At the BLYP level, tetragonal Cr1 Cu2 (I4/mmm) shows a net magnetic moment μ of 0.00 μB/atom.

According to DFT (PBEsol), rhombohedral Ge8 Ir6 Mo1 W1 (R3) (at 8 GPa) has a calculated band-gap energy of 0.00 eV.

According to RPA@r2SCAN, rhombohedral Ga2 Mg1 O6 Sn1 (R3) has a formation enthalpy of -2.24 eV atom⁻¹.

At the DFT-LDA level, NbHf2Se2Te4 (P3m1) (remark: doubtful: it includes the strain energy of another functional's geometry) shows a formation enthalpy of -0.66 eV atom⁻¹.

According to r2SCAN meta-GGA, rhombohedral Bi1 Cs1 Na2 (R-3m) has a hole conductivity effective mass (directional harmonic mean) of 0.179 mₑ, a G_VRH of 8.28 GPa, a modulus of elasticity (Hill average) of 19.59 GPa, a C11 of 38.58 GPa and a C12 of 8.48 GPa.

At the DFT-LDA level, tetragonal Cd5 Se1 Te4 (I-4m2) (remark: doubtful: it includes the strain energy of another functional's geometry) shows a formation enthalpy of -0.38 eV atom⁻¹.

At the rVV10 level, monoclinic Ga2 Sc2 Se3 Te3 (P2/m) (remark: without LO-TO splitting) shows a highest-frequency Γ mode without LO–TO splitting of 270 1/cm.

At the mTASK level, monoclinic Mg8 O16 Si3 Sn1 (Pm) shows an effective mass of electrons of 0.86 mₑ.